Computed values

When an In atom (bonded to 5 O; to 6 O without the defect; 3.66 Å from the defect) at interstitial H (charge -1; as a hydroxyl; nearest metals Zn at 2.5 Å, In at 2.5 Å, In at 2.6 Å, Zn at 2.6 Å and In at 3.6 Å) in low-density a-InGaZnO4 (ρ = 5.24 g/cm³) is calculated with HSE06 on r2SCAN geometries (remark: such values missed their lab check, which had only other elements; a learned potential made the glass; metals trap two of the electrons, and in HSE06 such forms are almost never as stable as charge +1; includes a lasting rearrangement of the glass), the quadrupole coupling C_Q of ¹¹⁵In is 228 MHz.